Calculated properties

HSE06 on r²SCAN geometries gives an O atom (bonded to 1 Ga and 2 Zn; 3.07 Å from the defect) at an O vacancy holding two H (charge 0; as two H on metals; the missing O was bonded to 1 Ga and 2 Zn; nearest metals Zn at 1.5 Å, Zn at 2.7 Å, Zn at 2.8 Å, Zn at 3.5 Å and Ga at 3.5 Å) in amorphous InGaZnO4 (remark: such values missed their lab check; a learned potential made the glass; the structure isn't a minimum in HSE06; includes a lasting rearrangement of the glass) a ¹⁷O C_Q of -2.61 MHz.